* α-cristobalite SiO2(101) surface with 4.9 single silanol groups per nm², band of the rock of CH3 bonded to Hf (the lower in wavenumber of 2 such; one mode per cell) at the reacting site after the step O-H* + Hf(MeCp)2Me(OMe) → O-Hf(MeCp)2Me* + MeOH, 1.6 nm² supercell: rev-vdW-DF2 (remark: not checked against measurements; the product may have lower forms) per-cell infrared absorption intensity for light polarized normal to the surface 2.8 km/mol